Within r2SCAN, Na₂ZnGeO₄ (space group I-4) is found to have a modulus of rigidity (G) of 26 GPa and a Young's modulus of elasticity of 70 GPa. Within r2SCAN+rVV10, strontium orthoarsenate (space group R-3m) is found to have a cell volume per atom of 13.7 Å^3/atom.